DFT results

formula; space group; case; theory; remark; result
HgTe₃Zn₂; Cc; -; a photodiode's simulation (drift-diffusion, with HSE06's gap and AMSET on r2SCAN's bands); -; "photodiode f_3dB 17.64 GHz; bandwidth-efficiency product 17.64 GHz; photocurrent density at saturation 1607.4 A/cm²; photodiode quantum efficiency (QE) at 670 nm 100 %"
triclinic La₂O₉W₂; -; -; a photodiode's simulation (drift-diffusion, with HSE06's gap and AMSET on r2SCAN's bands); -; "photodiode f_3dB 0.44 GHz; bandwidth-efficiency product 0.44 GHz; photocurrent density at saturation 120.1 A/cm²; photodiode quantum efficiency (QE) at 213 nm 100 %"
As₂Ga₂Ge; Imm2; wavelength: 850, thickness: 800, diameter: 10, bias: 2.8, gap: HSE06, bands: hse06; a photodiode's simulation (drift-diffusion, with HSE06's gap and carriers and r2SCAN+rVV10's spectrum); -; "photodiode f_3dB 87.02 GHz; photodiode quantum efficiency (QE) at 850 nm 82 %; bandwidth-efficiency product 71.56 GHz; photocurrent density at saturation 35765.3 A/cm²"
Bi₂GeO₅; Cmc2₁; wavelength: 355, thickness: 2000, diameter: 80, bias: 5, gap: HSE06, bands: semilocal, shift: -0.45; a photodiode's simulation (drift-diffusion from r2SCAN and HSE06, with an input set by hand); with an input set by hand; "photodiode f_3dB 0.93 GHz; photodiode quantum efficiency (QE) at 355 nm 98 %; bandwidth-efficiency product 0.91 GHz; photocurrent density at saturation 351.0 A/cm²"